Simulation summary

Within r²SCAN, an O atom (neighbours Zn at 1.93 Å (which has 4 O), Zn at 2.09 Å (4 O), In at 2.14 Å (5 O), In at 2.17 Å (5 O); 2.39 Å from the defect) at interstitial H (charge 0; as H on metal; nearest metals Zn at 1.7 Å, Zn at 2.3 Å, Zn at 2.9 Å, Ga at 3.1 Å and In at 3.4 Å) in low-density amorphous InGaZnO4 (5.24 g/cm³) (remark: a learned potential made the glass; this form is never the stable one in HSE06) is found to have an atomic s spin population ρs in the PAW sphere of 0.005 electrons and a p spin population ρp inside the atom's PAW sphere of 0.088 electrons.